LDA on r2SCAN+rVV10 geometries predicts that an unsupported orthorhombic TiO2(110) film (α-PbO2 type, Pbcn, 4 cation layers) (Miller indices referred to a 4.5 × 5.5 × 4.9 Å cell, 2 HF adsorbed per 35 Å² surface cell on each side) (remark: not checked against measurements; these methods wrongly put other TiO2 phases below rutile) has an energy relative to bulk rutile (P42/mnm) and isolated HF at 0 K of -185.4 meV per cation and a total energy of the uncleaved crystal relative to that of bulk rutile (space group P42/mnm) of -28.2 meV per cation.